We ran r2SCAN molecular dynamics on the recoil ejection of SiBr from the surface of initially bare Si(100), with buckled dimers (p(2×2)), then modified (added Br: 5.1 per nm²) (kick along the outward normal to the group SiBr as a whole, which has 3 Si-Si bonds to the surface and whose Si lies 2.10 Å below the highest atom, 1.18 nm² cell at 0 K) (remark: not checked against measurements) and found that its estimated residual outward kinetic energy of SiBr after escape, for a recoil energy of 17.2 eV is 8.10 eV and its estimated residual outward kinetic energy of SiBr after escape, for a recoil energy of 21.41 eV is 13.33 eV.